Simulation summary

Task: estimate the r2SCAN result for SrPd3S4 (space group Pm-3n).
Answer: interband ε2 (0.5 eV) 8.9, interband ε2 (0.75 eV) 7.9, interband ε2 (1 eV) 16, interband ε2 (1.25 eV) 14, interband ε2 (1.5 eV) 13 and interband ε2 (2 eV) 13

Task: estimate the r²SCAN shifted to the HSE06 gap result for ThV2O7·2H2O (space group P-1).
Answer: onset of direct absorption at 1 per μm 4.78 eV, calculated onset above band gap 0.02 eV, onset of direct absorption at 10 per μm 5.01 eV, direct absorption at 589 nm 0.00 per μm and efficiency of an ideal solar cell 0.5 μm thick by direct absorption 0.0 %

Task: estimate the r²SCAN+U result for BaPrMn2O5 (space group P4/mmm).
Answer: colour CIELAB (L*) 40, colour CIELAB (a*) -2, colour CIELAB (b*) -9 and colour CIELAB (C*) 9

Q: What does r2SCAN give for Hf2Au2Al (space group Cmmm)?
A: The calculated band gap is 0.0 eV.